crystal  space group  case  method  remark  result
zinc-blende GaSb  F-43m  Te on Sb's site next to a vacancy of Sb  HSE06  Te_Sb–v_Sb(0) can rearrange into a lower defect; the host may rearrange around Te_Sb–v_Sb(0); Te_Sb–v_Sb can rearrange into a lower defect  transition level above valence band (0/-2) 0.73 eV; transition level below conduction band (0/-2) 0.03 eV
NiAs-type PtSb  P6_3/mmc  (0001)-oriented surface, Pt-terminated, with Sb beneath and, on the other side, Sb-terminated, with Pt beneath  r2SCAN  -  mean surface energy 0.68 J/m²; mean tensile surface stress averaged over directions 2.2 N/m
β-Ga2O3  C2/m  C-Mg pair (C_O–Mg_Ga)  HSE06  -  binding energy (positive if they attract) (Fermi level at the conduction band's bottom) -1.41 eV; binding energy (positive if they attract) (between neutral defects) 1.52 eV
AgZn2GaSe4  I-42m  F on Se's site  HSE06  -  transition level above valence band (+1/-1) 1.58 eV; transition level below conduction band (+1/-1) 0.25 eV